Computed values

diamond cubic Si (space group Fd-3m), C on Si's site next to N on Si's site, charge -1, C3v symmetry, local vibrational mode: the highest of 2, 2-fold degenerate by r2SCAN -> Δω_harm (¹²C→¹³C at defect C) -24.7 1/cm
gas-phase dissociative electron attachment e⁻ + OtBu → tBu + O⁻, parent molecule: tert-butoxyl radical by CCSD(T)//ωB97X-D3(BJ) (remark: not checked against measurements) -> thermodynamic threshold (T = 0 K) 2.51 eV
the gas-phase dissociative electron attachment e⁻ + n-C3F7I → CF2ICF2⁻ (as loosely held pieces) + CF3, parent molecule: heptafluoro-1-iodopropane by ωB97M-V//ωB97X-D3(BJ) (remark: not checked against measurements) -> thermodynamic threshold (T = 0 K) 0.75 eV
amorphous In-Ga-Zn oxide (In:Ga:Zn = 1:3:2), O atom (bonded to 2 Ga and 1 Zn at 1.82 to 2.11 Å), defect-free, quenched sample 2 by r2SCAN (remark: such values missed their lab check; a learned potential made the glass) -> C_Q (e²qQ/h) of ¹⁷O 5.93 MHz, asymmetry parameter η of the electric field gradient tensor 0.48
TaCpN adsorbed on N-terminated ε-TaN(10-11) by rev-vdW-DF2 -> smallest bond length between Ta of the adsorbate and N of the surface 2.06 Å, minimum Ta(ads)-Ta(surf) bond distance 2.73 Å, smallest bond length between C of the adsorbate and Ta of the surface 2.76 Å, smallest bond length between N of the adsorbate and Ta of the surface 2.02 Å, longest Ta-C bond length in the adsorbate 2.44 Å, length of the longest C-C bond within the adsorbed species 1.45 Å
zinc-blende indium phosphide, vacancy-H pair (V_P–H_i), most stable geometry for each charge state by DD-r2SCAN -> algebraically smallest eigenvalue of P_ij, the elastic dipole tensor, in the 0 charge state (positive if the crystal expands) -11.2 eV, middle principal value of the elastic dipole tensor P_ij at q = 0 (positive = expands the crystal) -8.6 eV, largest eigenvalue of the defect force-dipole tensor at charge 0 (positive when the defect expands the lattice) 0.0 eV
diffusion of the Co self-interstitial in bulk CoAl by r2SCAN (remark: this method missed its lab check; the host has moments that may be an artifact; not relaxed in its magnetic state) -> migration energy (E_m) 0.58 eV
freestanding (110)-oriented monoclinic ZrO2 (P21/c) thin film with a thickness of 8 cation layers, HCl uptake: 1 per 39 Å² per face by r2SCAN+rVV10 (remark: not checked against measurements) -> surface stress component parallel to the 5.29 Å lattice vector (positive = tensile) -1.36 N/m, surface stress σ_s perpendicular to the 5.29 Å cell vector (negative if compressive) 0.38 N/m, magnitude of the surface shear stress along the 5.29 Å cell edge 0.10 N/m
second transition state in the aqueous cleavage of the Si-Si bond of Si(SiH3)F2-SiH3 (a cluster model of silicon) by water (helped by NH3), 3 further explicit waters, etchant at 1 mol/L, associative path; at this point: Si-Si breaks and H transfer by B3LYP-D4/C-PCM -> length of the Si–Si bond to the leaving group 3.377 Å, magnitude of the imaginary wavenumber 103 1/cm
gaseous V(OiPr)3, name: triisopropoxovanadium by PBE0-D3(BJ)//ωB97X-D3(BJ) (remark: not checked against measurements) -> ionisation energy (vertical) 7.06 eV, IP_ad 6.27 eV, VEA 0.09 eV, electron affinity E(optimized neutral) − E(optimized anion) 0.84 eV, VDE (anion) 1.59 eV
polar o-ZrO2 co-doped with cation-site Ga (3.12%) and anion-site F (1.56%), stress-free, single Zr31GaO63F special quasirandom structure, collective polarization reversal through the nonpolar tetragonal intermediate by LDA (remark: not checked against measurements) -> polarisation switching barrier 35.2 meV per formula unit, ΔE between final and initial polarization states, E_final − E_initial, with dopants kept on their original sites 11.9 meV per formula unit, P_s = ΔP/2 along the c axis 52.9 μC/cm²
I41/amd TiO2 (anatase) as a freestanding (001) slab 6 cation layers thick, 2×2 slab model with a 57 Å² cross section, 8 H2O added to each of its two faces by r2SCAN+rVV10 (remark: not checked against measurements; some molecules are loosely bound and turn easily; sensitive to the arrangement of H; the k-mesh can miss a band edge) -> ionisation energy (mean of both faces) 6.28 eV, E_ea averaged over the two sides 3.82 eV, calculated energy band gap (counting any surface states) 2.45 eV
gas-phase reaction [WH5]2 → 2 WH5 by a collision-limit estimate on ωB97M(2)//PBE0-D3(BJ) (remark: not checked against measurements; far from the other functionals) -> upper-bound log10 k(p→∞) at 200 °C, with k in s⁻¹ -27.3, upper-bound log10 k(p→∞) at 300 °C, with k in s⁻¹ -19.2, upper-bound log10 k(p→∞) at 400 °C, with k in s⁻¹ -13.5
adsorbate-free Pt(111) surface, ordered monolayer of the thiol C12H10S (R-SH → RS* + ½ H2, R = biphenyl-4-yl) by rev-vdW-DF2 (remark: not checked against measurements; a small difference, which magnifies errors) -> grafting energy per additional molecule between grafting densities of 3.75 and 4.28 nm⁻² (negative = favourable) -1.1 eV, grafting energy per additional molecule between grafting densities of 4.28 and 5.00 nm⁻² (negative = favourable) 0.2 eV
IGZO (space group No. 10), Zn monovacancy, Ga and Zn ordered in rows, charge +1, spin 1/2, about C1 symmetry, nucleus: Ga with 5 O at 1.86 to 2.07 Å, 2.88 Å from the atom with the most spin by PBEsol on HSE06 geometries (remark: the state is in doubt) -> nuclear quadrupole coupling constant (NQCC) of gallium-69 28.0 MHz, N↑ − N↓ in the atom's Voronoi cell 0.000 electrons
β-Si3N4(0001) with 6.0 Si-H and 6.0 NH per nm², band of the N-H stretch of NH bonded to two Si (9 modes per cell), slab model with a cell area of 1.5 nm² by r2SCAN+rVV10 (remark: such values missed their lab check in r2SCAN+rVV10) -> harmonic band position averaged over modes with intensities as weights 3536 1/cm, 0→1 transition wavenumber (Morse oscillator estimate) 3378 1/cm, harmonic wavenumber ν̃ of the deuterated analogue (D instead of H) 2584 1/cm